bare Ni(111), Mo atom (in C5MoO5; bonded to 5 C and O, and to 3 Ni of the surface) of reacted Mo(CO)6 (split into C5MoO5 (on Ni) and CO (on Ni)), coverage 1.20 per nm²
functional: PBEsol ΔSCF on r2SCAN+rVV10 geometries
remark: not checked against measurements; other products may be lower; less sure for a transition metal in a compound
Mo 3d5/2 core-level shift vs. Mo bonded to 6 C in gaseous molybdenum hexacarbonyl (adsorbate-free surface work function added): -1.86 eV